{"compound": "LiYMgB2N4", "space_group": "P2/m", "method": "PBEsol, at the ground state's structure", "estimated depth of Ce³⁺'s 5d level below the conduction band [eV]": 0.39}
{"compound": "HfZr2Ni2", "space_group": "P4/mbm, #127", "system": "(110)-oriented surface, ISPIN = 1", "method": "r2SCAN", "work function [eV]": 3.77}
{"compound": "In4AsP3", "space_group": "I-42m, #121", "system": "(102)-oriented surface", "method": "r²SCAN+rVV10", "ionization potential [eV]": 5.33}
{"compound": "CsAsS", "space_group": "R-3, #148", "system": "neutral vacant arsenic site (Va_As), μ_As at the As-rich limit", "method": "r²SCAN+rVV10", "defect formation energy [eV]": 1.43}